Calculated properties

## HfO<sub>4</sub>Pb in Pmmm
hybrid DFT (HSE06) results
theoretical band gap: 1.75 eV

## ordered Sc<sub>0.75</sub>In<sub>0.25</sub>N in Cmmm, +1.5% biaxial strain in the (001) plane
DFT (r2SCAN) results
theoretical band gap: 1.11 eV